Simulation summary

When orthorhombic Y$_2$Te$_2$S [Ibam, No. 72] is calculated with r²SCAN+rVV10, the shortest Y–S bond length is 2.70 angstrom and the shortest Y–Te bond length is 3.03 angstrom.

We ran DFT-r2SCAN on tetragonal MgCu$_4$Zn$_8$ [I4/m, No. 87] and found that its shortest Cu–Zn bond length is 2.51 angstrom and its shortest Mg–Cu bond length is 2.75 angstrom.

We ran r²SCAN+rVV10 on triclinic C$_{15}$H$_{13}$Cl$_3$LuN$_3$O [P$\bar{1}$, No. 2] and found that its shortest H–O bond length is 0.98 angstrom, its shortest H–C bond length is 1.08 angstrom, its shortest N–C bond length is 1.34 angstrom, its shortest H–Cl bond length is 2.15 angstrom, its shortest Lu–O bond length is 2.29 angstrom and its shortest Lu–Cl bond length is 2.53 angstrom.

We ran r²SCAN+rVV10 on orthorhombic C$_6$H$_3$N$_5$O$_6$ [Pca2$_1$, No. 29] and found that its shortest C–H bond length is 1.08 angstrom, its shortest O–N bond length is 1.23 angstrom, its shortest C–N bond length is 1.36 angstrom and its d$_{NN}$(N–N) is 1.36 angstrom.

When tetragonal ordered W$_{0.5}$Mo$_{0.5}$Rh [I4/mmm, No. 139] is calculated with DFT-r2SCAN, the d$_{NN}$(Rh–Rh) is 2.73 angstrom and the shortest W–Mo bond length is 2.73 angstrom.

When orthorhombic RaLaCuTe$_3$ [Cmcm, No. 63] is calculated with r²SCAN+rVV10, the shortest Cu–Te bond length is 2.66 angstrom, the shortest La–Te bond length is 3.13 angstrom and the shortest Ra–Te bond length is 3.55 angstrom.

We ran DFT-r2SCAN on orthorhombic AgMnZrS$_4$ [Imma, No. 74] and found that its shortest Mn–S bond length is 2.40 angstrom, its shortest Ag–S bond length is 2.48 angstrom and its shortest Zr–S bond length is 2.54 angstrom.

When rhombohedral antimony(III) sulfate [R$\bar{3}$, No. 148] is calculated with DFT-r2SCAN, the shortest S–O bond length is 1.45 angstrom and the shortest Sb–O bond length is 2.07 angstrom.

We ran r²SCAN+rVV10 on monoclinic SnON [C2/m, No. 12] and found that its d$_{NN}$(N–N) is 1.10 angstrom and its shortest Sn–O bond length is 2.13 angstrom.

When rhombohedral Mg$_2$Ni$_3$Sb [R$\bar{3}$m, No. 166] is calculated with DFT-r2SCAN, the shortest Ni–Sb bond length is 2.47 angstrom and the d$_{NN}$(Mg–Mg) is 2.89 angstrom.

When Au4InAl [C2/m] is calculated with DFT-r2SCAN, the d$_{NN}$(Au–Au) is 2.69 angstrom, the shortest Au–Al bond length is 2.71 angstrom and the shortest Au–In bond length is 2.90 angstrom.

We ran DFT-r2SCAN on monoclinic Sb$_3$O$_4$F [Cc, No. 9] and found that its shortest Sb–O bond length is 1.96 angstrom and its shortest Sb–F bond length is 2.03 angstrom.